Calculated properties

1. Hf2TiMoN2 [Amm2]: PBEsol D(E) averaged from about 0.4 eV below to about 0.4 eV above E_F 0.541 states/eV per atom
2. S1 Sb3 Sc5 [#193], In replacing Sc (8-fold site), 10% In: r2SCAN D(E) averaged from about 0.4 eV below to about 0.4 eV above E_F 0.665 states/eV per atom
3. Ag1 Ba2 In7 [#21], Zn replacing In (site 1 of 5), 1 in 21: PBEsol D(E) averaged from about 0.4 eV below to about 0.4 eV above E_F 0.388 states/eV per atom
4. Ge2 Hf1 Ni2 [#139], Cu replacing Ni, 25% Cu: revTPSS D(E) averaged from about 0.4 eV below to about 0.4 eV above E_F 0.475 states/eV per atom
5. Nb14 Pt1 V1 [#123]: v2-sregTM D(E) averaged from about 0.4 eV below to about 0.4 eV above E_F 1.096 states/eV per atom
6. Np1 Si2 [#15]: optPBE-vdW D(E) averaged from about 0.4 eV below to about 0.4 eV above E_F 1.676 states/eV per atom, maximum local spin moment 3.519 Bohr magnetons
7. La13 Zn2 [#2], Cd replacing Zn, 1 in 4: PBEsol D(E) averaged from about 0.4 eV below to about 0.4 eV above E_F 1.374 states/eV per atom
8. F6 Na1 Re1 [#225], Mo replacing Re, 1 in 4: r2SCAN (remark: doubtful: the run may have ended in a false, metastable or unconverged electronic or spin state) D(E) averaged from about 0.4 eV below to about 0.4 eV above E_F 0.492 states/eV per atom, spin polarization near E_F 99.73 %, maximum local spin moment 1.175 Bohr magnetons
9. Pd1 Sb1 Zr1 [#62], neutral antisite Zr on the Pd sublattice, 24-atom cell: r2SCAN+SOC D(E) averaged from about 0.4 eV below to about 0.4 eV above E_F 0.538 states/eV per atom
10. C1 Hf1 N1 Ti1 [#123], neutral C vacancy defect, 32-atom cell: PBEsol D(E) averaged from about 0.4 eV below to about 0.4 eV above E_F 0.285 states/eV per atom
11. As3 P2 Sb1 Sc3 Y3 [#8]: r2SCAN+SOC D(E) averaged from about 0.4 eV below to about 0.4 eV above E_F 0.115 states/eV per atom
12. Ge4C [P-1]: SG4 D(E) averaged from about 0.4 eV below to about 0.4 eV above E_F 0.083 states/eV per atom
13. ordered VSe0.75S1.25 [#8]: r2SCAN+D3(BJ) D(E) averaged from about 0.4 eV below to about 0.4 eV above E_F 0.572 states/eV per atom, spin polarization near E_F 72.22 %, maximum local spin moment 1.278 Bohr magnetons
14. Nb1 O1 Sc3 [#166], Ta replacing Nb, 1 in 7: PBEsol D(E) averaged from about 0.4 eV below to about 0.4 eV above E_F 1.060 states/eV per atom
15. Ca1 Ge2 Ni1 Pt1 [#22]: HSE12 D(E) averaged from about 0.4 eV below to about 0.4 eV above E_F 0.403 states/eV per atom
16. Ti4SiBi2 [I4/mcm]: r2SCAN+SOC D(E) averaged from about 0.4 eV below to about 0.4 eV above E_F 0.963 states/eV per atom